Computed values

Nb2NiIr5 (Amm2) was studied in DFT-r2SCAN, where its states at Fermi level with spin-orbit coupling equals 0.52 per eV per atom and its cohesive energy with spin-orbit coupling equals 6.75 eV/atom.
Within DFT-r2SCAN, beta-Ni3Sb (Fm-3m) is found to have a states at Fermi level with spin-orbit coupling of 0.61 per eV per atom.